Computed values

Formula & Symmetry & Case & Method & Remark & ¹⁷⁷Hf isotropic hyperfine parameter a_iso [MHz] & Axial part (A∥ − A_iso)/2 of the ¹⁷⁷Hf hyperfine tensor [MHz] \\
\hline
monoclinic HfO2 & P21/c & W on Hf's site, charge -2, spin 1, about C1 symmetry, nucleus: Hf with 7 O at 2.01 to 2.27 Å, 3.19 Å from the atom with the most spin & DD-PBE0 on HSE06 geometries & hardly checked against measurements for such a metal; this charge is never the stable one; the isotropic part lacks core polarization & 10.8 & 0.28 \\
ordered Hf0.5Zr0.5O2 & No. 7 & Va_O-N_O associate, polar orthorhombic phase, Hf and Zr in alternate (001) planes, charge 0, spin 1/2, on the O site with 1 Hf and 2 Zr at a mean 2.11 Å and the O site with 2 Hf and 2 Zr at a mean 2.19 Å, about C1 symmetry, nucleus: Hf with 6 O at 2.06 to 2.27 Å and 1 N at 2.15 Å, 6.1 Å from the atom with the most spin & hybrid DFT (HSE06) & the isotropic part lacks core polarization & 25.1 & 0.89 \\
α-quartz SiO2 & - & Va_O-Hf_Si associate, charge -1, spin 1/2, about C1 symmetry, nucleus: Hf with 3 O at 1.96 to 1.97 Å and 1 Si at 2.62 Å, part of the defect and with the most spin & hybrid DFT (HSE06) & hardly checked against measurements for such a metal; a lower, rearranged state exists; the orbital term is left out, and may be large; the isotropic part lacks core polarization & 26.7 & 19.5 \\
hafnon (HfSiO4) & - & Va_Si, charge +1, spin 3/2, about Cs symmetry, nucleus: Hf with 8 O at 2.11 to 2.22 Å, 4.63 Å from the atom with the most spin & DD-PBE0 on HSE06 geometries & this charge is never the stable one; a lower, rearranged state exists; the state is in doubt; the ground state is unsure; the isotropic part lacks core polarization & -5.61 & -0.28 \\